Computed values

At the r2SCAN level, LaZrAs (space group P4/nmm, #129) shows an atomic volume of 25.2 Å³ per atom.